Compound, Symmetry, System, Theory, Remark, Result
C_Si near the nitrided SiO2/4H-SiC(11-20) interface, -, "3.7 Å into the 4H-SiC from interface 1, at a site bonded to 4 C, Fermi level at the VBM of 4H-SiC, against graphite and Si", DFT-HSE06, one site in one model; not checked against measurements, ΔHf (q = +1) 4.02 eV; ΔHf (q = 0) 4.13 eV; ΔHf (q = -1) 7.31 eV; ΔHf (q = -2) 10.70 eV
CuAu, P4/mmm, "cleavage fracture on (110) planes, L10 structure, with a stepped cut in a cell of 2.84 × 7.18 Å", RPBE on rescaled r2SCAN geometries, not checked against measurements, ideal work of separation to form two relaxed surfaces in the most favorable configuration found with r2SCAN 1.731 J/m²